1. HF₂⁻ attack on the germanium model cluster GeH(GeH₃)F-H in water with cleavage of the Ge–H bond, 3 extra explicit H2O, [etchant] = 1 M, direct route, no adduct: r²SCAN-D4/SMD//B3LYP-D4 (remark: this method missed its lab check; ωB97M-V's barriers for Ge and SiGe are far above those from measured etch rates) Gibbs free energy of activation ΔG‡ at 25 °C for the greatest climb from the reactants or any previously reached minimum 107.7 kJ mol⁻¹, per-bond log10 TST rate (rate in s⁻¹) for 1 M etchant at T = 25 °C -6.1
2. adsorption system of F₂ on hydroxylated HfO₂(1̄11) (monoclinic phase), 2.3 terminal and 2.3 bridging OH nm^-2, intact molecule, surface coverage 0.76 nm^-2: r²SCAN+rVV10 (remark: at best metastable, as a reacted form is lower in r2SCAN+rVV10) Bader charge on the adsorbate (net, positive for electron loss) -0.14 e, vacuum level shift upon adsorption 0.15 eV
3. the reaction SiHOC(CH3)(CHC(CH3)(O))* → SiOC(CH3)(CHC(CH3)(O))* + H* on Si-terminated MnP-type RhSi(011) (axes b < a < c): r²SCAN+rVV10//rev-vdW-DF2 (remark: not checked against measurements) reaction energy for separately adsorbed reactants and products 0.61 eV
4. amorphous Si3N4 with 4.3 NH2 and 4.3 NH per nm², C atom (bonded to H, 2 C and Zr; one of 5 alike) of intact adsorbed ZrCp(NMe2)3, coverage 0.86 per nm²: PBEsol ΔSCF on r²SCAN+rVV10 geometries (remark: not checked against measurements; one small patch, and a learned potential made the glass; the surface is metastable, as it has a lower form; partly dissociated, with a bond stretched by over 18%; a bond of the surface opens) core-level C 1s binding-energy shift (relative to C bonded to H, 2 C and Zr in gaseous ZrCp(NMe2)3) -0.36 eV
5. amorphous Al2O3 on amorphous InGaZnO4, O vacancy (charge +2; 6.4 Å into the amorphous InGaZnO4 from the interface; nearest its centre are O at 1.2 Å, Zn at 2.1 Å and Zn at 2.1 Å) in a stack: PBEsol on HSE06 geometries (remark: atoms' shifts narrowly missed their lab check; one small model of the interface; includes a wider rearrangement of the stack; atoms move off their sites; the defect has rebonded away from its first site) defect-induced initial-state O 1s binding-energy shift for one atom 2.5 Å from the defect center (higher-valued of 2 site types at that distance) 0.78 eV, defect-induced O 1s XPS binding energy shift in the initial-state approximation for the one atom of the lower-valued of 2 types located 3.0 Å from the center of the defect 0.41 eV, defect-induced initial-state O 1s binding-energy shift for one atom 3.0 Å from the defect center (higher-valued of 2 site types at that distance) 0.70 eV, defect-induced initial-state ΔEB(Ga 2p) for one atom at a distance of 3.2 Å from the defect center 0.63 eV, defect-induced initial-state ΔEB(O 1s) for one atom at a distance of 3.4 Å from the defect center 0.37 eV, defect-induced initial-state ΔEB(Ga 2p) for one atom at a distance of 3.5 Å from the defect center 0.31 eV
6. diamond-cubic Ge [Fd-3m], interstitial H, net spin 0 μB at charge +1 and 1 μB at charge 0: HSE06 (remark: one charge is never the lowest (negative U)) mass-weighted atomic displacement between the relaxed +1 and 0 charge states 0.88 amu^½ Å, maximum atomic displacement between charge states +1 and 0 0.03 Å
7. Nb₂La₃N₆ [I4/mmm], cell and coordinates from the r²SCAN meta-GGA: r²SCAN + Boltzmann transport with a constant relaxation time (remark: this method missed its lab check on Hall coefficients for a constant mean free path; so anisotropic that a polycrystal's value can lie far from the mean; numerically unsure, as it hardly conducts in one direction) normal Hall coefficient at 295 K (low field along a, negative for n-type conduction) -5.15 ×10⁻¹⁰ m³/C, low-field ordinary Hall coeff. (295 K, B ∥ c, n-type negative) -11.9 ×10⁻¹⁰ m³/C, direction-averaged ordinary low-field Hall coefficient RH at 295 K (negative for electrons) -7.39 ×10⁻¹⁰ m³/C
8. OsSi [Pm3̄m], Cᵢ: PBEsol + defect scattering theory (remark: not checked against measurements; may not be converged with the cell's size; spin-orbit coupling would change it) residual resistivity increase per at.% of defects, dilute limit 14.7 μΩ cm per at.%